DFT results

Pb1 Se4 Tl2 Zr1 (C2/c); hybrid DFT (HSE06); theoretical min. direct gap: 1.74 eV
TlTaOCl4 (C2); hybrid DFT (HSE06); theoretical min. direct gap: 3.52 eV
barium fluosilicate (BaSiF6) (R-3); DFT (r2SCAN); theoretical min. direct gap: 8.88 eV
Cl5 K1 Rb2 V1 (P4/mmm); hybrid DFT (HSE06); theoretical min. direct gap: 4.03 eV
Cl1 I1 N2 Ti2 (Pmm2); hybrid DFT (HSE06); theoretical min. direct gap: 0.36 eV
chromium antimonate (CrSbO4) (Cmmm); r²SCAN+U; theoretical min. direct gap: 1.71 eV
copper monoiodide (CuI) (Cm); hybrid DFT (HSE06); theoretical min. direct gap: 0.53 eV; vs expt.: CuI (F-43m): band gap 3.1 eV (approximate value)
tetragonal rubidium hexaiodotellurate(IV); DFT (PBE); theoretical min. direct gap: 1.77 eV